rev-vdW-DF2 predicts that Al(CH3)2Cl(ads) on (Al,Ni)-terminated NiAl(110) with preadsorbed Al (12.8 nm⁻²) (supercell area of 0.94 nm²) has a total net Bader charge summed over the adsorbate atoms of -0.35 e, a ΔΦ_ads of 0.23 eV and a wavenumber of the stiffest harmonic adsorbate mode of 3003 cm^-1.